{"formula": "triclinic C30H22N2", "sg": "P-1", "xc": "r2SCAN+rVV10", "distance to the next valence band [eV]": 0.80}